DFT results

| crystal | space group | case | method | remark | formation energy E_f [eV] |
|---|---|---|---|---|---|
| LaNiSi | I41md | neutral Si-on-Ni antisite, 30-atom cell, from the pure elements | DFT (PBE) | - | -0.31 |
| LiCoSc2 | Fm-3m | neutral Sc-on-Li antisite, 32-atom cell, from the pure elements | PET-OMat-S (machine-learned potential) | - | 0.90 |
| SiGe | P21/m | neutral Si-on-Ge antisite (next to 1 Ge and 3 Si), under +2% of biaxial strain in the (001) plane ({110} on the underlying cubic axes), 64-atom cell, Ge-rich | DFT (PBEsol) | doubtful | 0.00 |
| ordered Ta0.5Nb0.5Al3 | C2/m, No. 12 | V_Al^{0} (next to 8 Al, 2 Nb and 2 Ta), vs. pure elements, 24 atoms/cell | DFT (PBE) | doubtful: it includes the strain energy of another functional's geometry | 2.11 |
| ordered GaTe0.5Se0.25S0.25 | P3m1, No. 156 | V_Se^{0} (site 1 of 2), vs. pure elements, 48 atoms/cell | PET-OMat-S+D3(BJ) (machine-learned potential) | - | 2.97 |
| TaHf3Si8 | C222, No. 21 | Ta_Hf^{0} (next to 4 Hf and 10 Si), vs. pure elements, 24 atoms/cell | DFT (r2SCAN) | - | 0.26 |
| Ni2CoSi6 | P-3m1, No. 164 | V_Si^{0} (next to 1 Co and 3 Ni), vs. pure elements, 36 atoms/cell | SevenNet-0 (machine-learned potential) | - | 0.64 |
| chalcopyrite ZnGeAs2 | - | V_Zn^{0}, vs. pure elements, 32 atoms/cell | AM05 | doubtful: it includes the strain energy of another functional's geometry | 1.48 |
| ordered Mg0.5Cd0.25Zn0.25O | P3m1, No. 156 | V_Cd^{0}, vs. pure elements, 32 atoms/cell | PET-OMat-S (machine-learned potential) | - | 4.46 |
| TiC | R-3m, No. 166 | V_C^{0}, (111) biaxial strain ε = +3%, 32-atom cell, C-rich limit | PET-MAD-S 1.6 (machine-learned potential) | - | 0.64 |
| Y2GeI2 | R-3m, No. 166 | I_i^{0}, vs. pure elements, 35 atoms/cell | PET-OMAD-S+D3(BJ) (machine-learned potential) | - | 1.30 |
| GeSi9 | Cm | neutral Li interstitial, 30-atom cell, Si-rich | DFT (r2SCAN) | - | 0.37 |
| MoNb3S4Se4 | Pm, No. 6 | V_Se^{0} (site 1 of 4), vs. pure elements, 24 atoms/cell | PET-OMat-S (machine-learned potential) | doubtful: it includes the strain energy of another functional's geometry | 2.64 |
| GaAl5As6 | Cm | neutral H interstitial, 36-atom cell, from the pure elements | DFT (PBE) | - | 1.69 |
| PdTiGe | P31m, No. 157 | V_Ti^{0}, vs. pure elements, 27 atoms/cell | DFT (PBEsol) | - | 2.52 |
| Sn2Ge3Si3 | Pm | neutral Ge-on-Si antisite (next to 1 Ge and 3 Sn), 32-atom cell, from the pure elements | DFT (PBE) | - | -0.10 |
| α-GeTe | R3m | neutral Ge vacancy, 32-atom cell, Te-rich | MACE-MPA-0 (machine-learned potential) | - | -0.02 |
| ordered Sc0.25Ga0.25Al0.5N | Pm, No. 6 | H_i^{0}, 32-atom supercell at +3% equibiaxial strain in (010) ({11-20} in the parent's Miller-Bravais indices), pure elements as reservoirs | DFT (r2SCAN) | doubtful: it includes the strain energy of another functional's geometry | 1.88 |
| Ge3Si2C | P3m1, No. 156 | V_C^{0}, vs. pure elements, 24 atoms/cell | optB88-vdW | doubtful: it includes the strain energy of another functional's geometry | -2.20 |
| ordered InTe0.5Se0.5 | P1, No. 1 | V_Te^{0} (site 2 of 4), vs. pure elements, 32 atoms/cell | PBE+D3(BJ) | - | 1.42 |
| WTaSe4 | P-6m2, No. 187 | V_Ta^{0}, vs. pure elements, 24 atoms/cell | MACE-MPA-0 (machine-learned potential) | doubtful: it includes the strain energy of another functional's geometry | 3.69 |
| ordered RuP0.5Sb0.5 | Pmn21, No. 31 | Sb_Ru^{0} (11-fold site), vs. pure elements, 32 atoms/cell | MACE-MPA-0 (machine-learned potential) | - | 1.94 |
| Ag7CuO4 | R-3m, No. 166 | Cu_i^{0}, vs. pure elements, 24 atoms/cell | DFT (PBE) | doubtful: it includes the strain energy of another functional's geometry | 0.58 |
| Pb2GaHg2Pt | R-3m, No. 166 | Pt_Ga^{0}, vs. pure elements, 24 atoms/cell | PET-OMat-S (machine-learned potential) | - | -0.24 |
| Pb3SnSSe2Te | Pmmm, No. 47 | Te_S^{0}, vs. pure elements, 32 atoms/cell | MACE-MPA-0 (machine-learned potential) | - | 0.51 |
| Al3PAsSb | Cm, No. 8 | O_i^{0}, vs. pure elements, 36 atoms/cell | DFT (PBEsol) | doubtful | -2.37 |
| Al2CuAuO4 | P-6m2, No. 187 | V_O^{0} (next to 3 Al and 1 Cu), vs. pure elements, 32 atoms/cell | PBEsol+D3 | - | 5.86 |
| ordered Ga0.5Al0.5P0.25As0.75 | P1, No. 1 | Ga_As^{0} (site 3 of 3), vs. pure elements, 32 atoms/cell | DFT (PBE) | - | 2.87 |
| GaInNAs | R3m, No. 160 | As_In^{0}, vs. pure elements, 28 atoms/cell | PET-OMat-S (machine-learned potential) | - | 2.05 |
| 1T-SnSe2 | P-3m1, No. 164 | Cu_i^{0}, 27-atom host supercell, Se-rich regime | PBE+D3(BJ) | - | 0.39 |
| Al3CuNiPt | I4/mmm, No. 139 | V_Cu^{0}, vs. pure elements, 24 atoms/cell | MACE-MPA-0 (machine-learned potential) | - | 0.06 |
| Hg6SSe2Te3 | P3m1 | neutral S-on-Se antisite (site 2 of 2), 36-atom cell, from the pure elements | DFT (r2SCAN) | - | 0.19 |